We ran r2SCAN + spin-orbit coupling on YCr(BO3)2 (space group R-3, No. 148) and found that its magnetic anisotropy constant K is -0.058 MJ/m³, its magnetocrystalline energy is -0.037 meV per magnetic atom and its spin magnetization μ₀M is 0.34 T.
We ran r2SCAN+rVV10 on C9H16B9NO (space group P-1, No. 2) and found that its single-crystal elastic constant C45 is -1.1 GPa, its single-crystal elastic constant C46 is -1.5 GPa and its single-crystal elastic constant C56 is -0.4 GPa.
We ran r2SCAN on ordered NpOBr0.5Cl0.5 (space group P4mm, No. 99) and found that its μ_0M_s is 0.79 T.
We ran r2SCAN on Sc2PdAl (space group Fm-3m, No. 225) and found that its average Bader volume of Sc is 11.7 Å³, its average Bader volume of Pd is 27.5 Å³ and its average Bader volume of Al is 24.5 Å³.
When Rb3TlNp2S6 (space group C2/m, No. 12) is calculated with r2SCAN+rVV10, the m_e*[010] is 22 m₀.
When Cu2ZnO3 (space group Pmmn, No. 59) is calculated with r2SCAN+U, the absolute value of the nuclear quadrupole coupling constant of zinc is 13.3 MHz and the maximum zinc nuclear quadrupole resonance (NQR) frequency is 3.97 MHz.
When Mg5In3 (space group Fmmm, No. 69) is calculated with r2SCAN, the electron occupation of the 5s subshell per indium atom is 1.5, the In 5s-band center vs. E_F (occupied states) is -5.45 eV, the electron occupation of the 5p subshell per indium atom is 3.1 and the In 5p-band center vs. E_F (occupied states) is -2.78 eV.
We ran r2SCAN + spin-orbit coupling on MgVPd6 (space group P4/mmm, No. 123) and found that its magnetic anisotropy constant K is -0.16 MJ/m³ and its magnetocrystalline energy is -0.12 meV per magnetic atom.
We ran r2SCAN on Ca3Mg4Pd4 (space group Immm, No. 71) and found that its absorptive part of the interband relative permittivity at 3 eV is 6.0 and its absorptive part of the interband relative permittivity at 5 eV is 2.7.
When Ru2Sb3Te (space group Pm, No. 6) is calculated with r2SCAN, the single-crystal elastic constant C11 is 225 GPa, the single-crystal elastic constant C12 is 89.3 GPa, the single-crystal elastic constant C13 is 74.7 GPa, the single-crystal elastic constant C22 is 154 GPa, the single-crystal elastic constant C23 is 44.7 GPa and the single-crystal elastic constant C33 is 278 GPa.
We ran r2SCAN+rVV10 on Ca3Cu2Ge2P4 (space group P-3m1) and found that its copper electric field gradient (V_zz) is 12.6 ×10²¹ V/m², its Cu quadrupolar asymmetry parameter η_Q is 0.00, its absolute value of the nuclear quadrupole coupling constant of copper is 66.8 MHz, its maximum copper nuclear quadrupole resonance (NQR) frequency is 33.4 MHz, its germanium electric field gradient (V_zz) is -4.03 ×10²¹ V/m² and its Ge quadrupolar asymmetry parameter η_Q is 0.00.
When CaTcF6 (space group R-3, No. 148) is calculated with r2SCAN shifted to the HSE06 gap, the photon energy hν at the 1 per micron onset of direct absorption is 4.58 eV, the calculated energy difference ΔE (absorption onset minus band gap) is 0.04 eV, the photon energy hν at the 10 per micron onset of direct absorption is 7.64 eV, the direct absorption coefficient at 589 nm is 0.00 per μm and the theoretical maximum power conversion efficiency of a 0.5 μm thick solar cell from direct absorption is 0.0 %.
We ran r2SCAN on TiWB4 (space group Immm, No. 71) and found that its volume is 9 Å³/atom.
When Nb4Ga2C (space group Fd-3m, No. 227) is calculated with r2SCAN, the Re ε_r at 633 nm wavelength is -0.26 and the ε_2 at 633 nm is 24.
We ran r2SCAN+rVV10 on BaAg2HfSe4 (space group I222) and found that its single-crystal elastic constant C44 is 9.8 GPa, its single-crystal elastic constant C55 is 6.2 GPa and its single-crystal elastic constant C66 is 17.4 GPa.
When HfVTe4 (space group P2/m, No. 10) is calculated with r2SCAN+rVV10, the hafnium electric field gradient (V_zz) is -12.1 ×10²¹ V/m², the Hf quadrupolar asymmetry parameter η_Q is 0.37, the absolute value of the nuclear quadrupole coupling constant of hafnium is 985 MHz, the maximum hafnium nuclear quadrupole resonance (NQR) frequency is 208 MHz, the vanadium electric field gradient (V_zz) is 3.45 ×10²¹ V/m² and the V quadrupolar asymmetry parameter η_Q is 0.99.